Simulation summary

We ran DFT (LDA) on a substitutional carbon impurity at the nitrogen site (C_N) (next to 3 In and 1 Sc) in ScInN2 (space group P3m1) (under +3.6% of biaxial strain in the (0001) plane, 1 in 18) and found that its net spin moment of the cell is 1 μB and its largest spin moment on one atom is 0.582 μB.
We ran HSEsol on a neutral gallium vacancy (V_Ga) (site 1 of 2) in GaAlN2 (space group P3m1) (32-atom cell) and found that its net spin moment of the cell is 3 μB and its largest spin moment on one atom is 0.525 μB.
When a substitutional nitrogen impurity at the oxygen site (N_O) (3-fold site) in SrAg4PbO4 (space group C2) (1 in 12) is calculated with r2SCAN+rVV10, the net spin moment of the cell is 1 μB and the largest spin moment on one atom is 0.536 μB.
When a neutral aluminum vacancy (V_Al) in AlBN2 (space group P-4m2) (64-atom cell) is calculated with PBEsol+D3, the net spin moment of the cell is 1 μB and the largest spin moment on one atom is 0.088 μB.
When a neutral rhenium vacancy (V_Re) in ReAg2Cl6 (space group R-3) (36-atom cell) is calculated with DFT-PBE (remark: not the ground state), the net spin moment of the cell is 5 μB and the largest spin moment on one atom is 1.630 μB.
When a neutral copper-on-indium antisite (Cu_In) in ScCu2InO4 (space group P-3m1) (under -1% of biaxial strain in the (0001) plane, 32-atom cell) is calculated with DFT-r2SCAN, the net spin moment of the cell is 1.997 μB and the largest spin moment on one atom is 0.858 μB.
When a substitutional phosphorus impurity at the oxygen site (P_O) (site 3 of 3) in brownmillerite Sr2In2O5 (space group Ima2) (5% P) is calculated with PBEsol+D3(BJ), the net spin moment of the cell is 1 μB and the largest spin moment on one atom is 0.461 μB.
When a substitutional tantalum impurity at the gallium site (Ta_Ga) in wurtzite GaN (under +0.75% of biaxial strain in the (0001) plane, 1 in 18) is calculated with DFT-PBE (remark: doubtful: the moment doesn't fit the electron count, so bands are partly filled on this k-mesh), the net spin moment of the cell is 1.245 μB and the largest spin moment on one atom is 0.388 μB.
When Ga substituting for Si in Si2N2O (space group Cmc21) (1 in 12) is calculated with DFT-PBE (remark: doubtful: the moment doesn't fit the electron count, so bands are partly filled on this k-mesh), the net spin moment of the cell is 0.851 μB and the largest spin moment on one atom is 0.110 μB.
When a neutral Ga vacancy (site 2 of 3) in InGa3Se4 (space group P21/m) (32-atom cell) is calculated with DFT-PBE (remark: doubtful), the net spin moment of the cell is 0.357 μB and the largest spin moment on one atom is 0.079 μB.
When the neutral potassium self-interstitial (K_i) in K2HCl (space group R-3m) (28-atom cell) is calculated with DFT-PBE (remark: doubtful: the moment doesn't fit the electron count, so bands are partly filled on this k-mesh), the net spin moment of the cell is 0.749 μB and the largest spin moment on one atom is 0.019 μB.
When As substituting for S in S (space group P3221) (1 in 27) is calculated with DFT-PBEsol, the net spin moment of the cell is 1 μB and the largest spin moment on one atom is 0.336 μB.
We ran DFT-HSE06 on a neutral Sb vacancy (next to 2 Ga and 2 In) in InGa3Sb3As (space group Amm2) (32-atom cell) (remark: doubtful) and found that its net spin moment of the cell is 0.250 μB and its largest spin moment on one atom is 0.015 μB.
We ran DFT-PBEsol on a substitutional cobalt impurity at the iron site (Co_Fe) in a sheet of H2FeO2 (1 in 7) (remark: doubtful: the moment doesn't fit the electron count, so bands are partly filled on this k-mesh) and found that its net spin moment of the cell is 27.22 μB and its largest spin moment on one atom is 3.634 μB.
When a substitutional aluminum impurity at the mercury site (Al_Hg) (next to 3 S and 1 Se) in Hg2Zn3S2Se3 (space group Cm) (1 in 6) is calculated with WC (remark: doubtful), the net spin moment of the cell is 0.008 μB and the largest spin moment on one atom is 0.001 μB.
We ran DFT-PBEsol on a neutral oxygen vacancy (V_O) (site 3 of 6) in K3TaNb2O9 (space group P4mm) (30-atom cell) (remark: doubtful: the moment doesn't fit the electron count, so bands are partly filled on this k-mesh) and found that its net spin moment of the cell is 1.568 μB and its largest spin moment on one atom is 0.506 μB.
When a neutral carbon vacancy (V_C) (site 4 of 5) in Ti2Si3C5 (space group R3m) (40-atom cell) is calculated with DFT-PBEsol (remark: doubtful: the moment doesn't fit the electron count, so bands are partly filled on this k-mesh), the net spin moment of the cell is 0.935 μB and the largest spin moment on one atom is 0.162 μB.
We ran rSCAN on a neutral nitrogen vacancy (V_N) (site 2 of 4) in α-Si3N4 (28-atom cell) and found that its net spin moment of the cell is 1 μB and its largest spin moment on one atom is 0.112 μB.
When a substitutional sulfur impurity at the chlorine site (S_Cl) in FeOCl (space group P2/c) (1 in 12) is calculated with rVV10 (remark: doubtful), the net spin moment of the cell is 0.000 μB and the largest spin moment on one atom is 3.330 μB.
When a neutral Zr vacancy in ZrSiO4 (space group I41/amd) (36-atom cell) is calculated with DFT-PBEsol (remark: doubtful), the net spin moment of the cell is 4 μB and the largest spin moment on one atom is 0.460 μB.
We ran DFT (LDA) on Ga6Al12P3Si2As13 (space group P3) (far pair) (remark: doubtful: the moment doesn't fit the electron count, so bands are partly filled on this k-mesh) and found that its net spin moment of the cell is 0.693 μB and its largest spin moment on one atom is 0.038 μB.
When Hf substituting for Nb in ilmenite-type LiNbO3 (space group R-3) (1 in 8) is calculated with DFT-PBEsol, the net spin moment of the cell is 0.997 μB and the largest spin moment on one atom is 0.076 μB.
We ran DFT-PBEsol on a neutral yttrium vacancy (V_Y) in NaYS2 (space group R-3m) (28-atom cell) (remark: doubtful: the moment doesn't fit the electron count, so bands are partly filled on this k-mesh) and found that its net spin moment of the cell is 2.567 μB and its largest spin moment on one atom is 0.202 μB.
We ran DFT-PBEsol on a substitutional carbon impurity at the nitrogen site (C_N) (site 1 of 3) in Ga4Al2N3P3 (space group P3m1) (11.1% C) (remark: doubtful) and found that its net spin moment of the cell is 0.436 μB and its largest spin moment on one atom is 0.029 μB.